hexagonal Ba3 N1 Sn1 (#194), (11-20)-oriented surface, 11.3 Å thick by r2SCAN+SOC → calculated band gap 0.00 eV
monoclinic Cd2 S1 Se2 Zn1 (#6), Br_Se (site 3 of 4), sublattice concentration 1/8 by DFT-HSE06 → calculated largest spacing between adjacent energy levels near the Fermi level 1.442 eV, calculated energy separation between the highest filled and lowest empty states 0.000 eV
trigonal Hf1 Te10 Ti4 (#164), Se_Te (site 5 of 5), sublattice concentration 1/30 by r2SCAN+D3(BJ) → density of states N(E) averaged over approximately EF ± 0.4 eV 0.449 states/eV per atom
In5Al2N2P5 (Imm2), neutral H interstitial, 28-atom cell by DFT-r2SCAN → maximum change in position of a host atom 0.302 Å
cubic Ir1 Ti3 (#225), (110)-oriented surface, 4.4 Å thick by DFT-PBEsol → workfunction 4.20 eV
rhombohedral Cu2 Ga1 Rh1 Sc4 (#166) by PET-OMat-S (machine-learned potential) → modulus of rigidity (Hill average) 40.49 GPa, E_VRH 106.3 GPa, elastic stiffness constant C11 154.0 GPa, elastic stiffness constant C12 72.97 GPa, elastic stiffness constant C13 56.08 GPa, elastic stiffness constant C33 172.1 GPa
Zr3AlC2 MAX phase (P63/mmc), Sc substituting for Zr (3-fold site), 16.7% Sc by r2SCAN+SOC → density of states N(E) averaged over approximately EF ± 0.4 eV 0.345 states/eV per atom
CuF3, neutral Cu vacancy in a sheet, 32-atom cell by rMS-RPBEl → net spin magnetic moment per cell 11 Bohr magnetons, max. atomic spin moment ms 1.124 Bohr magnetons